## monoclinic ordered Cd$_{0.5}$Zn$_{0.125}$Hg$_{0.375}$Se (space group Cm)
PBE results
energy of mixing from CdHgSe2 and CdZnSe2 in the Pmn21 structure: 4.240 meV/atom